## Si(NH2)3⁻ + NH2 channel of dissociative attachment to Si(NH2)4 in the gas phase
CCSD(T)//ωB97X-D3(BJ) results
remark: not checked against measurements
thermochemical threshold energy at 0 K: 4.08 eV

## [Zn(H2O)6]²⁺ + NCS⁻ = [Zn(NCS)(H2O)5]⁺ + H2O (aqueous), ligand, in any protonation state: thiocyanate
DLPNO-CCSD(T)/CBS//B3LYP-D4 plus ωB97M-V/SMD solvation with no outer waters results
remark: the same calculation in ωB97M-V/SMD missed its lab check; the method's mean absolute error on like measurements is 9.5 log units
log10 of the binding constant at 25 °C: 4.8

## beta-silicon nitride, N-on-Si antisite (N_{Si}), net spin 0 μB at charge +1 and 1 μB at charge 0
DD-r2SCAN results
remark: a lower electronic state was found; such values missed their lab check
relaxation energy (charge +1, from the geometry of charge 0): 1.11 eV
Huang Rhys factor (charge +1, from the geometry of charge 0): 17
effective phonon energy (charge +1, along the +1/0 configuration coordinate): 60 meV
relaxation energy (charge 0, from the geometry of charge +1): 2.78 eV
Huang Rhys factor (charge 0, from the geometry of charge +1): 68
effective phonon energy (charge 0, along the +1/0 configuration coordinate): 39 meV

## supported Cu6 cluster on CH3-modified SiO2(101) (α-cristobalite phase, Si-CH3 density 4.9 nm⁻²), lowest flat-lying form
r2SCAN+rVV10 results
remark: a lower flat form between the capping groups may have been missed
shortest Cu-Cu distance within the cluster: 2.30 Å
shortest distance to a surface H atom: 1.99 Å
net Bader charge on the cluster: 0.08 e
net Hirshfeld spin moment on the cluster: 0.0 μB
adhesion energy against the free cluster frozen in this shape (positive if bound): 0.74 eV

## surface reaction CH2C(C)CH2(ads) + O(ads) → CH2C(C)CH(ads) + OH(ads) on Ru(0001)
RPBE//rev-vdW-DF2 results
activation barrier from the separately adsorbed reactants: 1.72 eV

## polar o-HfO2 with 6.25% of the cations replaced by Y and 1.56% of the O sites left vacant as compensation, (111) film at -2% biaxial strain, one quasi-random Hf30Y2O63 cell, single domain, axis 1 the long one and 3 along the polarization as counted from fluorite
r2SCAN+rVV10 results
remark: not checked against measurements
piezoelectric constant e33: -1.63 C/m²
piezoelectric constant e31: -0.95 C/m²
piezoelectric constant e32: -1.45 C/m²
piezoelectric constant e15: -0.09 C/m²
piezoelectric constant e24: 0.68 C/m²

## tetragonal P4mm KNbO3(001) ferroelectric capacitor with Au(001) electrodes under short-circuit boundary conditions, 17 cation planes thick, ending in KO, fcc Au strained to fit the film, abrupt single-domain model, planes counted from the interface that the polarization points away from
r2SCAN+rVV10 results
remark: not checked against measurements
density of states at the Fermi level in cation plane 13: 1.2e-06 per eV per cation
density of states at the Fermi level in cation plane 14: 0.0012 per eV per cation
density of states at the Fermi level in cation plane 15: 2.4e-05 per eV per cation
density of states at the Fermi level in cation plane 16: 0.012 per eV per cation
density of states at the Fermi level in cation plane 17: 0.0072 per eV per cation

## RuAl in Pm-3m, step along [1-10] on the (110) surface, unreconstructed, one layer high, from the vicinal (3 3 -1) surface with terraces 8.9 Å wide, second lowest-energy edge termination in PBEsol at midway chemical potentials, whose least coordinated atom is Ru with 7 neighbours, with 0.5 fewer Al atoms per period than the crystal and its terraces would have
RPBE on rescaled PBEsol geometries results
remark: such dipoles came out smaller than the few measured ones
step dipole moment per period (positive if it lowers the work function): 0.001 D

## ZB InP, Er on In's site, neutral
GGA-PBEsol results
distance from Er to P (the 4 nearest P): 2.65 Å
stretching force constant between Er and P (the 4 nearest P): 6.5 eV/Å²

## wurtzite gallium nitride, H-vacancy pair (H_{i}–v_{Ga}), charge -1, spin 1/2, about C1 symmetry, nucleus: H with 1 N at 1.03 Å, part of the defect, 2.76 Å from the atom with the most spin
HSE results
principal ¹H hyperfine value (smallest in size): -3.13 MHz
principal ¹H hyperfine value (middle in size): -3.53 MHz
principal ¹H hyperfine value (largest in size): 7.89 MHz

## amorphous Al2O3 with 7.2×10¹⁴ OH/cm², reaction Mo(CO)6 → Mo(CO)5* + CO at a full inhibitor layer of pivalic acid (bound by tBuCOOH + OH* → C5H9O2* + H2O; 3.6 per nm²), 1.11 nm² cell, gas at 10 Pa
transition-state theory on rev-vdW-DF2//r2SCAN+rVV10 results
remark: not checked against measurements; from a constrained structure, not a true saddle; one patch of a glass that a learned potential made; the final products' energy is unknown; the slab has a lower form; with estimated vibrations
log10 of the net rate per site in s⁻¹, ignoring competing reactions (150 °C): -71.2
log10 of the net rate per site in s⁻¹, ignoring competing reactions (250 °C): -57.6
log10 of the net rate per site in s⁻¹, ignoring competing reactions (350 °C): -48.4

## aqueous cleavage of the Si-Si bond of SiH2(OH)-SiH2CH3 (a cluster model of carbon-doped silicon) by OH⁻, 3 further explicit waters, etchant at 1 mol/L, associative path
ωB97M-V/SMD//B3LYP-D4 results
remark: this method missed its lab check; the change with temperature is unreliable
Gibbs energy barrier at 80 °C (largest rise from the reactants or any minimum reached first): 56.2 kJ/mol
log10 of the Eyring rate per bond in s⁻¹ (80 °C, 1 mol/L of etchant): 4.5

## gas-phase reaction AlCp3 → AlCp2 + Cp
a collision-limit estimate on PBE0-D3(BJ) results
remark: not checked against measurements
log10 of an upper bound on the high-pressure rate constant in s⁻¹ (200 °C): -9.2
log10 of an upper bound on the high-pressure rate constant in s⁻¹ (300 °C): -4.2
log10 of an upper bound on the high-pressure rate constant in s⁻¹ (400 °C): -0.7

## interstitial H near the Si(110)/SiO2 interface, 0.0 Å into the Si from interface 2, bonded to 1 O at charge +1, bonded to 1 Si at charge -1
HISS results
remark: one site in one model; a metastable level in HSE06; a charge may be bound only by the small cell; its depth differs with its charge; the same calculation in HSE06 missed its lab check
transition level above valence band of Si (+1/0): 1.38 eV

## single Ru adatom on clean GaAs(110)
HSE06//r2SCAN+rVV10 results
remark: the same calculation in r2SCAN+rVV10 missed its lab check on barriers; it lies within the top layers, so is no ordinary adatom; functionals disagree on its spin
hopping diffusion barrier in the easiest direction: 0.873 eV
hopping diffusion barrier in the second easiest direction: 1.673 eV

## transition state for conversion of TaBr5 and HCl into TaBr4Cl and HBr by homogeneous vapor-phase protonolysis, singlet path
ωB97X-D3(BJ) results
Ta-Br distance (breaking bond): 2.73 Å
Ta-Br Mayer bond order (breaking bond): 0.59
H-Cl distance (breaking bond): 1.59 Å
H-Cl Mayer bond order (breaking bond): 0.40
Ta-Cl distance (forming bond): 2.54 Å
Ta-Cl Mayer bond order (forming bond): 0.65

## one added water molecule (whole or as two hydroxyls) in amorphous In-Ga-Zn oxide (In:Ga:Zn = 1:2:1), at a site beside a void where it rests at charge 0 as two hydroxyls, with O bonded to Ga at 2.06 Å, In at 2.19 Å, In at 2.39 Å, and O bonded to Ga at 1.90 Å, Zn at 2.20 Å, Zn at 2.32 Å, Fermi level at the conduction band minimum, against water vapour
HISS results
remark: a learned potential made the glass; not checked against measurements, and a related check on crystals missed; without dispersion; one site in one model; includes a lasting rearrangement of the glass
formation energy (charge 0): -0.99 eV

## a-HfO2/a-SiO2 stack, O atom (bonded to 1 H at 0.98 Å and 2 Si at 1.77 to 1.78 Å; bonded to the added H; 5.8 Å into the amorphous SiO2 from the interface) at interstitial H (charge +1; 5.7 Å into the amorphous SiO2 from the interface) in a stack
HSE results
remark: one small model of the interface
intrinsic-atomic-orbital (IAO) charge of O (ground state): -0.76 e

## InGaZnO4 (amorphous), O atom (bonded to 3 In and 1 Zn; 2.83 Å from the defect) at an O vacancy holding one H (charge +1; as H on metal; the missing O was bonded to 2 In and 2 Zn; nearest metals Zn at 1.9 Å, In at 2.0 Å, In at 2.4 Å, Zn at 2.5 Å and Zn at 3.8 Å)
r²SCAN results
remark: such values missed their lab check; a learned potential made the glass; the sign means little, as η is near 1
quadrupole coupling C_Q of ¹⁷O: 2.94 MHz
field-gradient asymmetry η: 0.93

## clean tungsten (110) surface, bis(ethylbenzene)molybdenum adsorbed on a full inhibitor layer of butylphosphonic acid (bound by BuPO3H2 → PC4H10O3* + ½ H2; 5.4 per nm²), 1.48 nm² cell
r2SCAN+rVV10 results
shortest distance from the molecule's H to an inhibitor's C: 2.59 Å
height of the precursor's Mo above the undisturbed layer's top heavy atom: 3.1 Å
net Bader charge of the adsorbed molecule: 0.01 e

## bilayer of PtSSe (S-Pt-Se from the bottom) on H-MoTe2 sliding from AbA BcA to AbA CaB stacking, sites lettered from the bottom, anions in capitals, strained to a common lattice
rev-vdW-DF2 results
remark: not checked against measurements; sensitive to the choice of valence shells
interlayer binding energy (in AbA BcA stacking): 24.22 meV/Å²
sliding barrier (out of AbA BcA stacking): 41.53 meV per unit cell
sliding barrier per area (out of AbA BcA stacking): 3.757 meV/Å²
sliding barrier (out of AbA CaB stacking): 17.58 meV per unit cell
peak interlayer shear stress (out of AbA BcA stacking): 852 MPa

## gaseous GaMe(SiMe3), name: methyl(trimethylsilyl)gallium
binary-encounter-Bethe (BEB) theory on Hartree-Fock orbitals with an ωB97M-V threshold results
remark: not checked against measurements
electron-impact ionization rate coefficient (Maxwellian electrons, kT = 2 eV): 1.3e-15 m³/s
electron-impact ionization rate coefficient (Maxwellian electrons, kT = 3 eV): 6.6e-15 m³/s
electron-impact ionization rate coefficient (Maxwellian electrons, kT = 5 eV): 3.2e-14 m³/s
electron-impact ionization rate coefficient (Maxwellian electrons, kT = 10 eV): 1.4e-13 m³/s

## zinc-blende AlAs in F-43m, Sn on As's site
DD-RSH-CAM results
remark: this method missed its lab check on levels
emission width at 300 K (electron capture at charge 0): 0.34 eV

## Gd:Hf0.5Zr0.5O2 in the antipolar Pbca phase, 6.25 cation% Gd, with compensating V_O on 1.56% of O sites, clamped to the polar phase's (111) plane at -1% biaxial strain, in its own lowest orientation, one quasi-random Hf15Zr15Gd2O63 cell
r2SCAN+rVV10 results
remark: not checked against measurements
shortest edge of the pseudocubic cell: 5.016 Å
middle edge of the pseudocubic cell: 5.078 Å
longest edge of the pseudocubic cell: 5.240 Å